Calculated properties

Compound, Space group, Case, Functional, on-site spring constant k_min of nickel in the most compliant direction [eV/Å²], on-site force constant of Ni along the intermediate principal axis [eV/Å²], on-site spring constant k_max of nickel in the direction of greatest stiffness [eV/Å²]
β-Ga2O3, C2/m, "interstitial Ni, charge +2, 2 unpaired electrons", PBEsol, 12.7, 16.1, 21.1